According to r2SCAN+D3(BJ), ordered TiS₀.₈Se₁.₂ (space group Cm, No. 8) (Cm-ordered, unlike-pair fraction 47%) has a density of states N(E) averaged over approximately EF ± 0.4 eV of 0.258 states/eV per atom and a total energy minus that of the C2/m configuration in which 53% of pairs are unlike of -2.195 meV atom⁻¹.
At the HSE06+D3(BJ) level, Se₇TeVW₃ (space group P3m1, No. 156) shows an E_f of -0.62 eV/atom.
According to PBEsol, C₃NbTi₂W (space group Cm, No. 8) (+1.2% (001) biaxial strain) (remark: doubtful: the average over energy may be far from the value at the Fermi level itself, and can even change the other way) has a density of states N(E) averaged over approximately EF ± 0.2 eV of 0.397 states/eV per atom.
According to r2SCAN+D4, BiInSe₃ (space group R3m, No. 160) has a volume per atom of 27.4 Å3/atom.
At the MACE-MPA-0 (machine-learned potential) level, Cu₄Ga₂HfSc (space group P4/mmm, No. 123) shows a lowest Γ-point phonon frequency excluding acoustic modes (imaginary reported as negative) of -38.42 1/cm.
According to LDA, AgLi₈ (space group I4/mmm, No. 139) (remark: doubtful: it includes the strain energy of another functional's geometry) has an E_f of -0.06 eV/atom.
At the LDA level, H₅InK₂ (space group P4/mmm, No. 123) shows an E_f of -0.17 eV/atom.
According to r2SCAN, Cu2ZnSnS2Se2 (space group P1) has a volume per atom of 21.4 Å3/atom.
At the HSE06 level, HgMg₃Se₈Zn₄ (space group P3m1, No. 156) (-1% (0001) biaxial strain) shows a computed VBM–CBM gap of 1.53 eV.
According to r2SCAN, BCSc₆ (space group P2/m, No. 10) (+1.6% (001) biaxial strain, out-of-plane dimension fixed) has a density of states N(E) averaged over approximately EF ± 0.2 eV of 1.085 states/eV per atom, a ΔE vs. the undeformed cell of 5.544 meV atom⁻¹ and an average in-plane normal stress (+ tensile, − compressive) of 2.682 GPa.
According to LDA, hexagonal diamond silicon (space group P6₃/mmc, No. 194) ([0001]–[11̄00] shear strain: +1.5%) has a ΔE vs. the undeformed cell of 0.673 meV atom⁻¹ and a shear stress of 0.734 GPa.
At the PET-OMat-S (machine-learned potential) level, Nb4Si4BiSb3 (space group I4mm) shows a volume per atom of 18.9 Å3/atom.
At the PBEsol level, LaO₂TeY (space group I4mm, No. 107) shows a ΘD (elastic) of 290.1 K.
At the HSE06 level, UCo5Si3 (space group P4/mmm) (+2.25% biaxial strain in the (001) plane, other dimensions held) shows a spin polarization near EF of -3.77 %.
At the r2SCAN level, AlAs₄In₅Sb₂ (space group Pmm2, No. 25) ([010]–[100] shear strain: +5.4%) (remark: doubtful: the gap is so narrow that the bands may be crossed or inverted) shows a computed VBM–CBM gap of 0.06 eV.
At the rev-vdW-DF2 level, Pt₃Se₇TeTi (space group Cm, No. 8) shows a density of states N(E) averaged over approximately EF ± 0.4 eV of 0.311 states/eV per atom.